First-principles data

NaAgPbCdCl6 [R3] was studied in WC (remark: doubtful: it includes the strain energy of another functional's geometry), where its energy of mixing from Na2PbCdCl6 and Ag2PbCdCl6 in the R3 structure equals 0.489 meV/atom.